Simulation summary

Q: What does r²SCAN give for CoFeP$_6$ in C2/m, #12?
A: The ρλ along the worst axis is 347 ×10⁻¹⁶ Ω m².

Task: estimate the r2SCAN+rVV10 shifted to the HSE06 gap result for CaKI$_2$Br in P2$_1$/m, #11.
Answer: n(0) 1.80, optical dielectric constant 3.25, index of refraction at 589 nm 1.84, long-wavelength Δn 0.026, birefringence Δn at 589 nm 0.031 and Abbe coefficient 28

Task: estimate the HSE result for Mn$_5$CoO$_{12}$ in C2/m, #12.
Answer: highest Mn on-site moment magnitude within atom-centered spheres 2.69 Bohr magnetons and highest Co on-site moment magnitude within atom-centered spheres 1.13 Bohr magnetons

Task: estimate the r2SCAN+rVV10 result for CaGeBr$_4$ in C2/m, #12.
Answer: b-axis electron effective mass 0.26 m_0, m$_e$* at 4° from [10−1] 0.81 m_0 and electron mass 23° off the ab-plane normal 1.9 m_0

Task: estimate the r²SCAN result for the 193Ir Mössbauer spectrum of Al$_5$IrRh$_4$ in P4/mmm, #123.
Answer: Ir isomer shift δ (vs. Ir metal) -0.49 mm/s

Q: What does r²SCAN give for RbFr$_3$F$_4$ in Cmmm, #65?
A: The mean Bader charge on francium atoms is 0.90 e, the mean Bader charge on rubidium atoms is 0.89 e and the mean Bader charge on fluorine atoms is -0.90 e.

Q: What does r²SCAN give for V$_{10}$Si$_6$C in P-31m, #162?
A: The V 3d PDOS at E$_F$ (states/eV/V atom) is 1.10, the Si 3p PDOS at E$_F$ (states/eV/Si atom) is 0.073 and the C 2p PDOS at E$_F$ (states/eV/C atom) is 0.034.

Q: What does r2SCAN+rVV10 give for K2NaZn2H5C4O14 in P21/c?
A: The electron mass in a direction 8° away from the perpendicular to the b–c plane is 0.63 m_0, the electron effective mass at 8° from the c axis is 0.72 m_0 and the b-axis electron effective mass is 0.74 m_0.

Task: estimate the r2SCAN shifted to the HSE06 gap result for IrMg$_2$CuO$_6$ in P1, #1.
Answer: calculated E$_{onset}$ − E$_g$ 0.15 eV, E$_{onset}$ (direct absorption, α = 10/μm) 1.75 eV, direct absorption coefficient at 589 nm 67 per μm and ideal PCE at 0.5 μm absorber thickness (direct transitions only) 25.8 %

Task: estimate the r2SCAN+rVV10 result for GdRb$_3$Br$_6$ in C2, #5.
Answer: rubidium 4p occupation number per atom 6.0, occupied Rb 4p band centre relative to the VBM -8.87 eV, gadolinium 5d occupation number per atom 1.7, gadolinium 4f occupation number per atom 7.1, occupied Gd 4f band centre relative to the VBM -3.37 eV and bromine 4p occupation number per atom 5.6

Task: estimate the r2SCAN+rVV10 result for SnInIBr$_4$ in C2/m, #12.
Answer: iodine 5p occupation number per atom 5.2, occupied I 5p band centre relative to the VBM -1.30 eV, bromine 4p occupation number per atom 5.3 and occupied Br 4p band centre relative to the VBM -2.10 eV

Q: What does r²SCAN give for RuSbAs in Pmn2$_1$, #31?
A: The effective mass of holes in the a direction is 0.59 m_0, the hole mass along the b-axis is 0.66 m_0 and the hole effective mass along c is 0.67 m_0.